formula & space group & case & theory & remark & result & experimental value \\
\hline
Ga$_7$N$_3$As$_4$ & R3, no. 146 & neutral point defect Va$_{\mathrm{Ga}}$ (site 1 of 3), 42-site supercell & HSE06 hybrid DFT & doubtful & total magnetization of the cell 0.500 μB; maximum local spin moment 0.125 μB & - \\
LaAg$_2$Zn & R$\bar{3}$m, no. 166 & (10$\bar{1}$0) surface, thickness t = 7.9 Å & HSE06 hybrid DFT & - & computed bandgap 0.00 eV & - \\
Sc4Te4Se & C2/m & I substituting for Te (5-fold site), 1 in 12 & r2SCAN+SOC & doubtful: it includes the strain energy of another functional's geometry & substitution energy 0.58 eV & - \\
MgZn$_3$S$_4$ & I$\bar{4}$2m, no. 121 & point defect Be$_{\mathrm{Mg}}$, on 1 of 4 sublattice sites & r2SCAN meta-GGA & - & a-axis lattice constant 5.406 Å; c-axis length 10.80 Å; average of the 4 shortest interatomic distances from the doping site 2.173 Å; volume change per atom -2.667 % & - \\
Bi$_2$S$_2$Se & Immm, no. 71 & point defect As$_{\mathrm{Se}}$, dopant: As, 20% & MN15 & doubtful: the cells may differ in a second way, such as a distortion that only some of them made, so their differences needn't come from the stated change & computed maximum bandgap in the neighbourhood of the Fermi energy 2.481 eV; computed highest occupied to lowest unoccupied eigenvalue gap 2.481 eV & - \\
aluminum antimonide & P4$_2$/mnm, no. 136 & (110) surface, thickness t = 13.3 Å & HISS+SOC & - & E$_{vac}$ − E$_{CBM}$ 4.15 eV & AlSb (F-43m): electron affinity = 3.65 eV (single crystal, (110) face, photoelectric threshold minus gap) \\
Au$_2$In$_3$ & P6$_3$/mmc, no. 194 & - & vdW-DF & doubtful: it includes the strain energy of another functional's geometry & formation enthalpy -0.09 eV per atom & - \\
Nb$_3$MoRu & Cmcm, no. 63 & - & GGA-PBEsol & - & lowest zone-centre optic mode frequency (negative when imaginary) 119.4 1/cm & - \\
Y$_3$Sc$_4$AlN$_8$ & P2, no. 3 & - & r2SCAN meta-GGA & - & a-axis lattice constant 5.671 Å; lattice parameter b 6.522 Å; c-axis length 5.680 Å & - \\
HfRhNiZn & I$\bar{4}$m2, no. 119 & (100) surface, thickness t = 6.0 Å & HSE06 hybrid DFT & - & electronic density of states near the Fermi level (within about 0.2 eV) 0.474 states/eV per atom & - \\
Na2SrPbCl6 & R3 & neutral Na-on-Sr antisite, 40-atom cell & vdW-DF2 & - & total magnetization of the cell 0.998 μB; maximum local spin moment 0.066 μB & - \\
TiNi$_4$P$_2$ & P4$_2$/mnm, no. 136 & (001) surface, thickness t = 8.8 Å & SOGGA & doubtful: it includes the strain energy of another functional's geometry & surface energy γ 2.38 J/m2 & - \\
PtCoO2 & R-3m & Au substituting for Pt, 1 in 7 & r2SCAN+rVV10 & doubtful: the average over energy may be far from the value at the Fermi level itself, and can even change the other way & electronic density of states near the Fermi level (within about 0.4 eV) 0.194 states/eV per atom & - \\
Cs2MnZnF6 & Fm-3m & - & WC & - & computed maximum bandgap in the neighbourhood of the Fermi energy 2.531 eV; computed highest occupied to lowest unoccupied eigenvalue gap 2.531 eV & - \\
lithium oxide & P4$_2$/mnm, no. 136 & (001) surface, thickness t = 13.8 Å & HISS & - & computed bandgap 5.16 eV & bulk Li2O (Fm-3m): band gap = 8.0 eV (single crystal) \\
α-tellurium dioxide & P4$_1$2$_1$2, no. 92 & point defect Mo$_{\mathrm{Te}}$, dopant: Mo, 25% & r2SCAN meta-GGA & - & total magnetization of the cell 2 μB & - \\
WMoGe$_2$Si$_2$ & Amm2, no. 38 & point defect Mn$_{\mathrm{W}}$, on 1 of 6 sublattice sites & r2SCAN meta-GGA & - & electronic density of states near the Fermi level (within about 0.4 eV) 0.196 states/eV per atom; spin polarization near E$_F$ 10.41 %; total magnetization of the cell 1.462 μB; maximum local spin moment 2.017 μB & - \\
Ga$_6$Se$_5$S & - & point defect Bi$_{\mathrm{Se}}$ (site 4 of 5) in a sheet, on 1 of 15 sublattice sites & EV93 & - & computed maximum bandgap in the neighbourhood of the Fermi energy 1.909 eV; computed highest occupied to lowest unoccupied eigenvalue gap 0.000 eV & - \\
LaFeSi2 & Cmcm & (100) surface, 8.2 Å film & r2SCAN meta-GGA & - & surface energy γ 1.30 J/m2 & - \\
LaCu3Ni2 & P6/mmm & - & r2SCAN meta-GGA & - & electronic density of states near the Fermi level (within about 0.4 eV) 0.413 states/eV per atom & - \\
MgZrSb2 & P-3m1 & - & r2SCAN meta-GGA & - & formation enthalpy -0.64 eV per atom & - \\
Mn$_2$Zr$_3$S$_8$ & C2/m, no. 12 & - & GGA-PBEsol & - & electronic density of states near the Fermi level (within about 0.4 eV) 0.293 states/eV per atom; spin polarization near E$_F$ 1.97 %; maximum local spin moment 3.849 μB & - \\
Ba3ScRu2O9 & P-3m1 & K substituting for Ba (site 1 of 2), 1 in 6 & GGA-PBEsol & - & substitution energy 2.88 eV & - \\
TiPt$_5$ & Cmmm, no. 65 & (100) surface, thickness t = 3.9 Å & GGA-PBEsol & - & electron work function 5.44 eV & - \\
Rb$_2$CuCl$_2$Br$_2$ & Cmce, no. 64 & (110) surface, thickness t = 9.8 Å & GGA-PBEsol & - & E$_{vac}$ − E$_{CBM}$ 5.40 eV & - \\
palladium triphosphide & Im$\bar{3}$, no. 204 & point defect Se$_{\mathrm{P}}$, on 1 of 24 sublattice sites & HSE06 hybrid DFT & - & electronic density of states near the Fermi level (within about 0.4 eV) 0.327 states/eV per atom & - \\
Y$_4$TeS$_4$ & P$\bar{1}$, no. 2 & - & GGA-PBEsol & - & electronic density of states near the Fermi level (within about 0.4 eV) 0.369 states/eV per atom & - \\
La2OS2 & Cmc21 & - & MVS & - & computed bandgap 2.66 eV & - \\
Ga$_6$N$_5$P & R3, no. 146 & - & B1WC & - & median optical transition energy 7.652 eV & - \\
Pt$_3$Cu$_4$ & C2/m, no. 12 & (001) surface, thickness t = 12.2 Å & HSE06 hybrid DFT & doubtful: it includes the strain energy of another functional's geometry & surface energy γ 1.83 J/m2 & - \\
MoSi$_7$C$_8$ & I$\bar{4}$m2, no. 119 & point defect Ga$_{\mathrm{Si}}$ (site 2 of 2), on 1 of 14 sublattice sites & rev-vdW-DF2 & - & electronic density of states near the Fermi level (within about 0.4 eV) 0.164 states/eV per atom; spin polarization near E$_F$ 14.93 %; total magnetization of the cell 2.773 μB; maximum local spin moment 1.054 μB & - \\
TiMo$_7$N$_8$ & P$\bar{6}$m2, no. 187 & - & HSE06 hybrid DFT & - & electronic density of states near the Fermi level (within about 0.4 eV) 0.319 states/eV per atom & - \\